Calculations on gallium replacing platinum in Mn₂Ni₅Pt [#55] (1 out of 4) with DFT (PBEsol) yield an energy of substitution of -0.49 eV.
Calculations on copper replacing nickel (next to 6 Au and 6 Ni) in Au₂Ni₇ [#162] (1 out of 21) with PET-OMat-S (machine-learned potential) yield an energy of substitution of -0.12 eV.
With r2SCAN+D3(BJ), we obtain for bismuth replacing niobium in NbReS₄ [#2] (1 out of 6) an energy of substitution of 4.29 eV.
With AM05, we obtain for Cu substituting for Ni (4-fold site) in Sr2PtNi3Ge4 [C222] (1 in 9) (remark: doubtful: it includes the strain energy of another functional's geometry) an energy of substitution of 0.34 eV.
Calculations on Sb substituting for Au in Au [Im-3m] (1 in 32) with BLYP (remark: doubtful: it includes the strain energy of another functional's geometry) yield an energy of substitution of 0.82 eV.
With rVV10, we obtain for S substituting for Se (6-fold site) in Sb2Se2Te [R3m] (1 in 14) an energy of substitution of -0.16 eV.
With r2SCAN+D3(BJ), we obtain for germanium replacing oxygen (4-fold site) in O₅SiSr₃ [#130] (1 out of 20) an energy of substitution of 8.70 eV.
With HSE06 hybrid DFT, we obtain for Cl substituting for O (site 3 of 4) in Cu4In3GaO8 [P2/m] (1 in 16) an energy of substitution of 3.50 eV.